First-principles data

Fm-3m KCl(100) on Pa-3 RuTe2(100) by r2SCAN+rVV10 with HSE06 band edges → valence offset (film less substrate) -2.02 eV, conduction offset (film less substrate) 3.88 eV
cubic CuI(110)/SiC(110) [F-43m] by r2SCAN+rVV10 → work of separation 1.12 J/m², shortest distance across 1.94 Å, interface dipole -0.798 eV
anatase (TiO2) by r²SCAN → magnetic moment 0.0 μB/atom
PrIr4Ga in No. 191 by r²SCAN → formation energy -0.5 eV/atom
bilayer of NbOI2 by r2SCAN+rVV10 → work of separation 0.249 J/m², shear stiffness 17.4 GPa/nm, gap between the layers' outermost nuclei 2.84 Å
γ′-Cu3Al(100)/cubic AlSb(111)A, fit 2 by r2SCAN+rVV10 with HSE06 band edges (remark: this method failed a lab check: a barrier's change between two metals on one substrate) → electron barrier 0.886 eV, hole barrier 0.668 eV
monoclinic HfZrO4(001) [ferroelectric hafnia (100)]/cubic Xe(111) by r2SCAN+rVV10 with HSE06 band edges → valence offset (film less substrate) -0.644 eV, conduction offset (film less substrate) -1.89 eV
trigonal MgCl2(0001)/rhombohedral Sr2NI(0001) by r2SCAN+rVV10 → work of separation 0.117 J/m², shortest distance across 3.69 Å, interface dipole 0.0688 eV
orthorhombic Si2N2O(110)/pyroxene-type BiGaO3(100) by r2SCAN+rVV10 → work of separation 2.42 J/m², shortest distance across 1.62 Å, interface dipole 1.19 eV
cubic NaCl(100)/orthorhombic La3TaO7(100) by r2SCAN+rVV10 with HSE06 band edges → valence offset (film less substrate) -0.964 eV, conduction offset (film less substrate) 0.793 eV
rhombohedral Ga2O3(0001)/hexagonal BN(0001) by r2SCAN+rVV10 with HSE06 band edges → valence offset (film less substrate) -0.0544 eV, conduction offset (film less substrate) -0.937 eV
monoclinic CuAl(001)/antifluorite K2Te(110), fit 2 by r2SCAN+rVV10 (remark: this method failed a lab check: work of separation) → work of separation 1.01 J/m²
pyrite-type SiN2 by r²SCAN → magnetic moment 0.0 μB/atom
cubic GaAs(111)A/trigonal La2O3(0001), fit 2 by r2SCAN+rVV10 with HSE06 band edges → valence offset (film less substrate) 3.26 eV, conduction offset (film less substrate) -0.707 eV
P21/c MoO2(100) on Fm-3m Na2Te(111) by r2SCAN+rVV10 (remark: this method failed a lab check: work of separation) → work of separation 0.634 J/m²
body-centered tetragonal In(001)/rock-salt MgO(100) by r2SCAN+rVV10 (remark: this method failed a lab check: work of separation) → work of separation 0.415 J/m²